crystal, case, functional, remark, result
a shorted capacitor of wurtzite Al0.67Sc0.33N (0001) between Pt(111) electrodes, "8 cation planes thick, ordered alloy with zigzag chains of the rarer cation, fcc Pt strained to fit the film, abrupt single-domain model, polarized from bottom to top, with one N moved from the film's outermost layer into the electrode at the bottom interface, one per 55 Å², neutral cell, planes counted from the interface that the polarization points away from", r2SCAN+rVV10, not checked against measurements; an electrode reconstructed, average atoms-in-molecules (AIM) charge per cation in cation layer 7 2.23 e; average atoms-in-molecules (AIM) charge per cation in cation layer 8 2.19 e
PbZr0.5Ti0.5O3(001) thin-film capacitor (polar tetragonal P4mm phase) with TiN(001) electrodes at zero bias (short circuit), "16 cation planes thick, ending in (Zr,Ti)O2 below and PbO above, ordered alloy, rock-salt TiN strained to fit the film, abrupt single-domain model, polarized toward the top interface, planes counted from the interface that the polarization points away from", r2SCAN+rVV10, not checked against measurements; the electrode is strained by up to 5.5%, average atoms-in-molecules (AIM) charge per cation in cation layer 7 2.45 e; average atoms-in-molecules (AIM) charge per cation in cation layer 8 1.40 e; average atoms-in-molecules (AIM) charge per cation in cation layer 9 2.45 e; average atoms-in-molecules (AIM) charge per cation in cation layer 10 1.40 e; average atoms-in-molecules (AIM) charge per cation in cation layer 11 2.45 e; average atoms-in-molecules (AIM) charge per cation in cation layer 12 1.40 e